## Mg2Y3Sn (P-3m1), +2.4% biaxial strain in the (0001) plane
PBEsol results
volume: 26.8 Å³/atom

## Ba2 I6 Sr1 (#189), -1.6% uniaxial strain along [11-20]
r2SCAN results
volume: 40.8 Å³/atom